Computed values

LiF (100) surface, reaction LiCl* → Li vacancy + LiCl(g) at a top Li atom (originally bonded to 5 F), 1.18 nm² cell
functional: r²SCAN+rVV10
remark: not checked against measurements
desorption energy of the etching product: 3.49 eV

interstitial B at the Σ9 (114)[1-10] symmetric tilt grain boundary in bcc Mo, one B atom per 0.21 nm² of boundary, pulled along its normal at 0 K with the lateral lattice held, 36-site bicrystal 4.5 Å across at its narrowest with boundaries 14 Å apart, strain counted from the clean bicrystal's length
functional: DFT (r2SCAN)
remark: not fully relaxed
largest void radius at 24% strain (measured to the nearest nucleus): 3.4 Å
largest lateral slip between neighbouring atoms (at 24% strain): 0.9 Å

B$_2$H$_6$ on the bare p(2×2)-reconstructed Si(100) surface with buckled dimers, coverage 0.85 per nm², intact
functional: HSE06-D3//r²SCAN+rVV10
remark: the same calculation in r2SCAN+rVV10 missed its lab check; at best metastable, as a reacted form is lower in r2SCAN+rVV10
adsorption energy, negative when adsorption is favourable: -0.50 eV

B1 magnesium oxide, substitutional zirconium impurity at the magnesium site (Zr$_{\mathrm{Mg}}$), charge +2, no free-carrier scattering, 1e20 defects/cm³, 300 K, relaxation-time approximation
functional: r²SCAN + T-matrix and Boltzmann transport
remark: this method missed its lab check on dopants that give free carriers; the defect's scattering is probably a little low
ν at 50% cumulative κ$_L$: 6.0 THz
cutoff phonon mean free path for 50% accumulation of κ$_{lat}$: 28 nm

gaseous SnMeEt⁻, doublet, anion of: ethyl(methyl)tin
functional: ωB97X-D3(BJ)
Sn partial atomic charge (Hirshfeld): -0.31 e
Hirshfeld charge of the methyl ligand: -0.33 e
q$_{Hirshfeld}$(Et): -0.36 e
Hirshfeld spin density on Sn: 0.85
sum of Hirshfeld atomic spin populations over the methyl ligand: 0.06
Hirshfeld spin population of the C2H5 ligand: 0.09

non-crystalline HfO$_2$ with 6.7 surface OH groups per square nanometer, reaction Hf(NMe2)4 → HfC8H24N4(H)* (in which the surface's O-H bond parts, with what it took from the surface in brackets; Hf(NMe2)4 = tetrakis(dimethylamido)hafnium) at a full inhibitor layer of 2,2,6,6-tetramethyl-3,5-heptanedione (enol) (bound by Hthd + OH* → C11H19O2* + H2O; 1.7 per nm²), 1.19 nm² cell
functional: r²SCAN+rVV10
remark: one patch of a glass that a learned potential made
Bader charge of the reacting O atom at the transition state: -1.34 e
Bader charge of the reacting H atom at the transition state: 0.56 e
Bader charge of the reacting N atom at the transition state: -1.21 e

alpha-quartz silica, substitutional iridium impurity at the silicon site (Ir$_{\mathrm{Si}}$), net spin 1 μB at charge -2 and 2 μB at charge -3, in a metastable form at charge -2
functional: DFT (r2SCAN)
remark: the spin is unsure; a lower electronic state was found; an unsure charge correction; such values missed their lab check
emission FWHM at 0 K for hole capture in charge state -3: 0.56 eV

low-density a-InGaZnO$_4$ (ρ = 5.53 g/cm³), O atom (bonded to 1 In and 2 Zn; 3.30 Å from the defect) at an O vacancy holding two H (charge +2; as one H on metal and a hydroxyl; the missing O was bonded to 4 In; nearest metals In at 2.3 Å, In at 2.3 Å, In at 2.3 Å, In at 2.6 Å and Ga at 3.6 Å)
functional: LAK on r²SCAN geometries
remark: such values missed their lab check; a learned potential made the glass
¹⁷O QCC (C_Q): 3.95 MHz

gaseous CF3OCF3, name: bis(trifluoromethyl) ether
functional: B2GP-PLYP-D3(BJ)//ωB97X-D3(BJ)
vertical ionization potential: 14.32 eV
first adiabatic ionization energy: 13.02 eV

niobium (Im-3m), glide on (110) with slip vector 1/2[1-11], under 2% tensile biaxial strain in the plane
functional: DFT (r2SCAN)
magnitude of the slip displacement vector: 2.918 Å

gas-phase reaction ReO3(OEt) → ReO3 + OEt
functional: a collision-limit estimate on CCSD(T)//PBE0-D3(BJ)
remark: not checked against measurements
upper-bound log10 k(p→∞) at 200 °C, with k in s⁻¹: -25.5
upper-bound log10 k(p→∞) at 300 °C, with k in s⁻¹: -17.6
upper-bound log10 k(p→∞) at 400 °C, with k in s⁻¹: -12.1

aqueous conversion of [Sb(C3H2O4)(OH)(H2O)] (seesaw, singlet, ligand bound by 2 carboxyl O) to [Sb(C3H2O4)(OH)] (trigonal pyramidal, singlet, ligand bound by 2 carboxyl O), balanced by liquid water; ligand, in any protonation state: malonate
functional: PBE0-D3(BJ)/SMD//B3LYP-D4 with no outer waters
remark: not checked against measurements
standard ΔG at 25 °C: 1.8 kJ/mol

zinc-blende gallium phosphide, gallium vacancy (V$_{\mathrm{Ga}}$), charge -1, spin 1, about C3v symmetry, nucleus: Ga with 4 P at 2.34 to 2.37 Å, 2.34 Å from the atom with the most spin, mean of 3 alike
functional: hybrid DFT (HSE06)
remark: the isotropic part lacks core polarization
isotropic hf interaction constant a of ⁶⁹Ga: -23.6 MHz
⁶⁹Ga anisotropic hyperfine parameter b (A∥ = a + 2b): 0.88 MHz

aqueous half-reaction [MoOF2(OH)(H2O)2] + H⁺ + e⁻ ⇌ [MoF2(OH)2(H2O)2]
functional: r²SCAN-D4/SMD//B3LYP-D4 with 12 explicit outer waters
remark: the method's mean absolute error on like measurements is 0.30 V
standard reduction potential vs. SHE: -0.57 V

gaseous Ga2Br6 in the saturated vapor over solid Ga2Br6, molecular crystal, space group P21/c, 2 formula units per primitive cell
functional: r²SCAN-D4//rev-vdW-DF2
remark: the same calculation in rev-vdW-DF2 missed its lab check on differences between like compounds; melting and decomposition are ignored; a very soft mode may overstate the entropy and pressure
mole fraction x at the 1 Torr vapor-pressure temperature: 0.98

wurtzite AlN with In on 16.7% of the cation sites, (0001) film at +2% biaxial strain, one quasi-random Al40In8N48 cell
functional: DFT (PBEsol)
remark: the same calculation in HSE06 missed its lab check
calculated energy band gap (counting any defect levels): 2.57 eV

amorphous InZnO_x (In/Zn = 1/3), O atom (bonded to 1 In and 3 Zn; 3.96 Å from the defect) at an O vacancy holding two H (charge 0; as two H on metals; the missing O was bonded to 3 In and 1 Zn; nearest metals In at 2.1 Å, Zn at 2.1 Å, In at 2.2 Å, In at 2.6 Å and Zn at 2.9 Å)
functional: HSE06 on r²SCAN geometries
remark: such values missed their lab check; a learned potential made the glass
¹⁷O QCC (C_Q): -2.63 MHz

diamond-cubic germanium (Fd-3m), lattice vacancy (V$_{\mathrm{Ge}}$), net spin 2 μB at charge -2 and 1 μB at charge -3
functional: DD-r²SCAN
remark: the spin is unsure; such barriers missed their lab check, and real ones can be far lower
ΔE$_b$ for e⁻ capture (Marcus), initial charge state -2: 0.03 eV
Marcus barrier for valence-band hole capture by the -3 charge state: 1.30 eV

pristine W(110), reaction [C5H7O2]* + Mo(cht)(CO)3 → [C5H7O2]Mo(cht)(CO)2* + CO (Mo(cht)(CO)3 = tricarbonyl(cycloheptatriene)molybdenum) at a full inhibitor layer of acetylacetone (enol) (bound by Hacac → C5H7O2* + ½ H2; 2.7 per nm²), 1.48 nm² cell
functional: optB88-vdW//r²SCAN+rVV10
remark: not checked against measurements
reaction energy from the separated reactants to the separated products: 1.97 eV

gas-phase dissociation Si(NH2)(OMe)3 → Si(NH2)(OMe)2 + OCH3
functional: r²SCAN-D4//ωB97X-D3(BJ)
remark: not checked against measurements
bond cleavage energy at 0 K: 4.92 eV

bare Ru(0001) surface, C atom (bonded to 3 H and C) of intact adsorbed BuNH2, coverage 0.99 per nm²
functional: r²SCAN on r²SCAN+rVV10 geometries
atoms-in-molecules (AIM) charge on C in the ground state: 0.04 e
final-state partial charge on C from Bader analysis, including the charge of the core hole: -1.14 e
adsorbate Bader electron gain in the core-hole state (overstates charge transfer): 0.35

gas-phase dissociative ionization e⁻ + MoOCl(NMe2) → MoO(NMe2) + Cl⁺ + 2 e⁻
functional: r²SCAN-D4//ωB97X-D3(BJ)
remark: not checked against measurements; a ground state's spin is unsure
0 K thermochemical limit for the reaction: 17.49 eV

cyclo[CCH(O)CH$_2$CH$_2$CCHCH$_2$CH]* → cyclo[CCH(O)CH$_2$CH$_2$CCHCHCH]* + H* on Rh(111)
functional: rev-vdW-DF2
remark: not checked against measurements
Δ$_r$E for separately adsorbed species: -0.65 eV

gaseous Ir(OAc)⁻, doublet, rearranged, anion of: (acetato)iridium
functional: ωB97M-V//ωB97X-D3(BJ)
remark: a ground state's spin is unsure
electronic energy of the quartet relative to the doublet: 0.05 eV